First-principles data

1. Rh(acac)(CO)2/O3 thermal ALD of Rh on Rh(111) with an additional H2 pulse after the O3 step of each cycle, doses: 10 Pa for 2 s then 100 Pa for 10 s then 100 Pa for 10 s, with 5 s purges, acac: acetylacetonate: a mean-field microkinetic model on rev-vdW-DF2 (worse than guessing on published processes) (remark: this model missed its lab check; the model has no sink for the precursor's carbon, so any that stays limits growth; the precursor may go on decomposing, so the real window may end far lower; the film may be impure) lower limit of the ALD temperature window (scanned from 50 to 400 °C) 50 °C
2. thermal ALD of RuSi on Ru/Si-terminated CsCl-type RuSi(110) from Ru(dmbd)(CO)3, then SiHCl3, then H2, doses: 10 Pa for 2 s then 100 Pa for 10 s then 100 Pa for 10 s, with 5 s purges, dmbd: 2,3-dimethylbutadiene: a mean-field microkinetic model on optB88-vdW//rev-vdW-DF2 (worse than guessing on published processes) (remark: this model missed its lab check; growth from the precursor alone may be false; the model has no sink for the precursor's carbon, so any that stays limits growth; some by-products' volatility is assumed; a dose's limit may be the assumed depth at some temperatures) lower limit of the ALD temperature window (scanned from 50 to 400 °C) 350 °C
3. thermal ABC-type ALD of WSi2 (A = WBr5, B = SiH4, C = H2) on Si-terminated tetragonal WSi2(112), doses: 10 Pa for 2 s then 100 Pa for 10 s then 100 Pa for 10 s, with 5 s purges: a mean-field microkinetic model on r²SCAN+rVV10//rev-vdW-DF2 (worse than guessing on published processes) (remark: this model missed its lab check; growth from the precursor alone may be false; some by-products' volatility is assumed; saturation is unsure, as dense layers rebuild the surface; a dose's limit may be the assumed depth at some temperatures) lower limit of the ALD temperature window (scanned from 50 to 400 °C) 350 °C, upper edge of the ALD window within the scanned range of 50 to 400 °C 400 °C
4. IrAl film growth on IrAl(110) (Al/Ir termination) from Ir(CH2CHCH2)(CO)3–Al(N(CH3)2)3–H2 thermal ALD cycles, doses: 10 Pa for 2 s then 100 Pa for 10 s then 100 Pa for 10 s, with 5 s purges: a mean-field microkinetic model on rev-vdW-DF2 (worse than guessing on published processes) (remark: this model missed its lab check; growth from the precursor alone may be false; the model has no sink for the precursor's carbon, so any that stays limits growth; the precursor may go on decomposing, so the real window may end far lower; the film may be impure; near this end, the cycles swing, perhaps falsely, and their mean is taken) lower limit of the ALD temperature window (scanned from 50 to 400 °C) 275 °C
5. iridium thermal ALD on the Ir(111) surface by alternating IrF6 and SiH4 pulses, doses: 10 Pa for 2 s then 100 Pa for 10 s, with 5 s purges: a mean-field microkinetic model on rev-vdW-DF2 (worse than guessing on published processes) (remark: this model missed its lab check; some by-products' volatility is assumed; rests on which adsorbates are assumed to crowd each other; the precursor may go on decomposing, so the real window may end far lower; the film may be impure) lower limit of the ALD temperature window (scanned from 50 to 400 °C) 325 °C, upper edge of the ALD window within the scanned range of 50 to 400 °C 400 °C
6. thermal ALD of Mo on Mo(110) from Mo(CH2CHCH2)4, then N2O, doses: 10 Pa for 2 s then 100 Pa for 10 s, with 5 s purges: a mean-field microkinetic model on optB88-vdW//rev-vdW-DF2 (worse than guessing on published processes) (remark: this model missed its lab check; the precursor already loosens a ligand as it lands; the model has no sink for the precursor's carbon, so any that stays limits growth; saturation is unsure, as dense layers rebuild the surface) lower limit of the ALD temperature window (scanned from 50 to 400 °C) 400 °C
7. NiSi2 thermal ALD with sequential Ni(Cp)2 and SiH2I2 pulses on Si-terminated NiSi2(111), doses: 10 Pa for 2 s then 100 Pa for 10 s, with 5 s purges: a mean-field microkinetic model on optB88-vdW//rev-vdW-DF2 (worse than guessing on published processes) (remark: this model missed its lab check; growth from the precursor alone may be false; the model has no sink for the precursor's carbon, so any that stays limits growth; some by-products' volatility is assumed) lower limit of the ALD temperature window (scanned from 50 to 400 °C) 325 °C
8. thermal ALD of IrSi on Si-terminated IrSi(011) (axes b < a < c) from IrCl(CO)3, then SiH2Cl2, doses: 10 Pa for 2 s then 100 Pa for 10 s, with 5 s purges: a mean-field microkinetic model on r²SCAN+rVV10//rev-vdW-DF2 (worse than guessing on published processes) (remark: this model missed its lab check; growth from the precursor alone may be false; the model has no sink for the precursor's carbon, so any that stays limits growth; some by-products' volatility is assumed; saturation is unsure, as dense layers rebuild the surface; a dose's limit may be the assumed depth at some temperatures) lower limit of the ALD temperature window (scanned from 50 to 400 °C) 375 °C
9. thermal ALD of PtSi on Si-terminated PtSi(011) (b < a < c setting) using PtCl2(CO)2 followed by SiH2Cl2, doses: 10 Pa for 2 s then 100 Pa for 10 s, with 5 s purges: a mean-field microkinetic model on r²SCAN+rVV10//rev-vdW-DF2 (worse than guessing on published processes) (remark: this model missed its lab check; growth from the precursor alone may be false; the model has no sink for the precursor's carbon, so any that stays limits growth; some by-products' volatility is assumed; saturation is unsure, as dense layers rebuild the surface; a dose's limit may be the assumed depth at some temperatures) lower limit of the ALD temperature window (scanned from 50 to 400 °C) 400 °C
10. thermal ALD of Ru on Ru(0001) from Ru(cymene)(tmm), then N2O, doses: 10 Pa for 2 s then 100 Pa for 10 s, with 5 s purges, cymene: p-cymene, tmm: trimethylenemethane: a mean-field microkinetic model on r²SCAN+rVV10//rev-vdW-DF2 (worse than guessing on published processes) (remark: this model missed its lab check; the model has no sink for the precursor's carbon, so any that stays limits growth) lower limit of the ALD temperature window (scanned from 50 to 400 °C) 350 °C
11. Co/Si-terminated (100) face of CoSi exposed in turn to Co(acac)2, SiCl4 and H2 during thermal ALD of CoSi, doses: 10 Pa for 2 s then 100 Pa for 10 s then 100 Pa for 10 s, with 5 s purges, acac: acetylacetonate: a mean-field microkinetic model on rev-vdW-DF2 (worse than guessing on published processes) (remark: this model missed its lab check; growth from the precursor alone may be false; the model has no sink for the precursor's carbon, so any that stays limits growth; some by-products' volatility is assumed; rests on which adsorbates are assumed to crowd each other; the precursor may go on decomposing, so the real window may end far lower; the film may be impure; by-products leave only because the model's crowding weakens their binding) lower limit of the ALD temperature window (scanned from 50 to 400 °C) 350 °C
12. RhSi thermal ALD with sequential Rh(CH2CHCH2)(CO)2, SiH4 and H2 pulses on Si-terminated RhSi(011) (MnP-type cell with b < a < c), doses: 10 Pa for 2 s then 100 Pa for 10 s then 100 Pa for 10 s, with 5 s purges: a mean-field microkinetic model on r²SCAN+rVV10//rev-vdW-DF2 (worse than guessing on published processes) (remark: this model missed its lab check; growth from the precursor alone may be false; the model has no sink for the precursor's carbon, so any that stays limits growth) lower limit of the ALD temperature window (scanned from 50 to 400 °C) 250 °C
13. NiSi thermal ALD on Ni/Si-terminated NiSi(111) using sequential pulses of NiCl2(TMEDA), SiH4 and H2, doses: 10 Pa for 2 s then 100 Pa for 10 s then 100 Pa for 10 s, with 5 s purges, tmeda: tetramethylethylenediamine: a mean-field microkinetic model on optB88-vdW//rev-vdW-DF2 (worse than guessing on published processes) (remark: this model missed its lab check; growth from the precursor alone may be false; the model has no sink for the precursor's carbon, so any that stays limits growth; some by-products' volatility is assumed; a dose's limit may be the assumed depth at some temperatures) lower limit of the ALD temperature window (scanned from 50 to 400 °C) 225 °C
14. thermal ABC-type ALD of Mo3Si (A = MoBr4, B = SiCl4, C = H2) on Si-terminated Mo3Si(110), doses: 10 Pa for 2 s then 100 Pa for 10 s then 100 Pa for 10 s, with 5 s purges: a mean-field microkinetic model on rev-vdW-DF2 (worse than guessing on published processes) (remark: this model missed its lab check; growth from the precursor alone may be false; rests on which adsorbates are assumed to crowd each other; the precursor may go on decomposing, so the real window may end far lower; the film may be impure; a dose's limit may be the assumed depth at some temperatures) lower limit of the ALD temperature window (scanned from 50 to 400 °C) 200 °C, upper edge of the ALD window within the scanned range of 50 to 400 °C 275 °C
15. thermal ALD of TaSi2 on Si-terminated TaSi2(10-12) from TaF5, then SiH4, doses: 10 Pa for 2 s then 100 Pa for 10 s, with 5 s purges: a mean-field microkinetic model on rev-vdW-DF2 (worse than guessing on published processes) (remark: this model missed its lab check; some by-products' volatility is assumed; saturation is unsure, as dense layers rebuild the surface; rests on which adsorbates are assumed to crowd each other; a dose's limit may be the assumed depth at some temperatures) lower limit of the ALD temperature window (scanned from 50 to 400 °C) 150 °C, upper edge of the ALD window within the scanned range of 50 to 400 °C 400 °C
16. thermal ALD of MoSi2 on Si-terminated tetragonal MoSi2(112) using MoF5 and then Si3H8, doses: 10 Pa for 2 s then 100 Pa for 10 s, with 5 s purges: a mean-field microkinetic model on r²SCAN+rVV10//rev-vdW-DF2 (worse than guessing on published processes) (remark: this model missed its lab check; growth from the precursor alone may be false; saturation is unsure, as dense layers rebuild the surface; a dose's limit may be the assumed depth at some temperatures; near this end, the outcome rests on a by-product's vapour pressure, which is very unsure; near this end, growth that counts as self-limited may still rise with the dose; near this end, the cycles swing, perhaps falsely, and their mean is taken) lower limit of the ALD temperature window (scanned from 50 to 400 °C) 275 °C
17. thermal ALD of TiSi2 on silicon-terminated TiSi2(111) (C54 structure) with TiF4 as the precursor followed by SiH4 as the co-reactant, doses: 10 Pa for 2 s then 100 Pa for 10 s, with 5 s purges: a mean-field microkinetic model on rev-vdW-DF2 (worse than guessing on published processes) (remark: this model missed its lab check; some by-products' volatility is assumed; saturation is unsure, as dense layers rebuild the surface; rests on which adsorbates are assumed to crowd each other; a dose's limit may be the assumed depth at some temperatures) lower limit of the ALD temperature window (scanned from 50 to 400 °C) 250 °C, upper edge of the ALD window within the scanned range of 50 to 400 °C 400 °C
18. thermal ALD of CoSi2 on Si-terminated CoSi2(111) from CoCl2, then SiH4, then H2, doses: 10 Pa for 2 s then 100 Pa for 10 s then 100 Pa for 10 s, with 5 s purges: a mean-field microkinetic model on RPBE//rev-vdW-DF2 (worse than guessing on published processes) (remark: this model missed its lab check; growth from the precursor alone may be false; some by-products' volatility is assumed; saturation is unsure, as dense layers rebuild the surface; a dose's limit may be the assumed depth at some temperatures) lower limit of the ALD temperature window (scanned from 50 to 400 °C) 225 °C, upper edge of the ALD window within the scanned range of 50 to 400 °C 400 °C